DFT results

We ran ωB97M-V/SMD//B3LYP-D4 with no outer waters on [CrF3(OH)2(H2O)]2- in aqueous media (octahedral, quartet) and found that its smallest Cr–F Wiberg bond index (WBI) is 0.35, its WBI_max(Cr–F) is 0.40, its lowest Cr–OH Wiberg bond index is 0.47, its Cr–OH Wiberg bond order (highest value) is 0.53 and its Cr–O(H2O) WBI is 0.20.